Calculated properties

crystal, space group, system, method, remark, result
the Al adatom on Al-terminated D023 Al3Zr(110), -, "ideal cut, lowest-energy termination", PBEsol, not checked against measurements, effective formation energy at 300 °C relative to the stoichiometric bulk crystal 0.29 eV
non-crystalline InGaZnO4, -, "O atom (bonded to 1 In, 1 Ga and 1 Zn; 3.31 Å from the defect) at interstitial H (charge -1; as a hydroxyl; nearest metals Zn at 2.4 Å, In at 2.6 Å, In at 2.6 Å, Zn at 2.8 Å and In at 3.2 Å)", r²SCAN, "not checked against measurements; a learned potential made the glass; it may ionize in a larger cell; metals trap two of the electrons, and in HSE06 such forms are almost never as stable as charge +1; includes a lasting rearrangement of the glass; without the cell's charged background, about 0.2 eV higher per unit of positive charge; with the core hole its sign may differ", "O 1s XPS binding energy shift (initial-state approximation) referenced to the mean of all O sites in the defect-free film -0.33 eV; O 1s binding energy shift in the initial-state approximation, relative to the same atom without the defect 0.15 eV"
gas-phase electron-impact dissociative ionization e + Si(SH)3 → Si(SH)2⁺ + SH + 2e, -, -, PBE0-D3(BJ)//ωB97X-D3(BJ), not checked against measurements, 0 K thermochemical limit for the reaction 10.65 eV
α-Al2O3, R-3c, "Sn on Al's site, charge +1, no free-carrier scattering, 1e20 defects/cm³, averaged over directions", HSE06 (partly with r²SCAN force constants) + T-matrix and Boltzmann transport, the same calculation in r2SCAN missed its lab check on dopants that give free carriers; the defect's scattering is probably a little low, lattice thermal conductivity at 300 K with defect scattering from force-constant changes only 34.8 W m⁻¹ K⁻¹
gaseous AsCl2(SH), -, name: dichloro(sulfanyl)arsine, ωB97M-V//ωB97X-D3(BJ), -, "S 3p AO contribution to the ionized MO (vertical ionization) 62 %; Cl 3p AO contribution to the ionized MO (vertical ionization) 18 %; As 4p AO contribution to the ionized MO (vertical ionization) 11 %; As 4s AO contribution to the ionized MO (vertical ionization) 7 %; r_rms (ionized orbital, vertical ionization) 2.0 Å"
free pair of neutral indium and barium atoms, -, "lowest electronic state found, relative to the separate atoms", scalar-relativistic r²SCAN, not checked against measurements, interaction potential at an internuclear distance of 0.8 Å 755.0 eV; interaction potential at an internuclear distance of 0.9 Å 478.0 eV; interaction potential at an internuclear distance of 1 Å 304.2 eV; interaction potential at an internuclear distance of 1.1 Å 197.8 eV; interaction potential at an internuclear distance of 1.2 Å 132.2 eV; interaction potential at an internuclear distance of 1.3 Å 90.55 eV
SiCl3CH3(ads) → CH3(ads) + SiCl3(ads) on Si-terminated t-MoSi2(112), -, -, r²SCAN+rVV10//rev-vdW-DF2, "the same calculation in rev-vdW-DF2 missed its lab check; a lower path, on which other bonds change too, may exist", activation barrier relative to the adsorbed reactant 1.83 eV; transition-state energy referenced to the vapor-phase reactant 1.37 eV
"ZnO(10-10) (wurtzite, clean surface)", -, "Hf atom (in C4H12HfN2; bonded to 2 N, and to 3 O of the surface) of the adsorbed product of the step Hf(NMe2)3* → Hf(NMe2)2* + NMe2* (earlier: Hf(NMe2)4 dissociates at its bond to NMe2), coverage 0.75 per nm²", r²SCAN ΔSCF on r²SCAN+rVV10 geometries, "its lab check passed, but had no case like this; its calibration, in a metal, may not carry over; the product may have lower forms; less sure for a transition metal in a compound", "Hf 4f7/2 BE (vs. E_vac of the adsorbate-free surface, one-point calibration to experiment) 21.56 eV"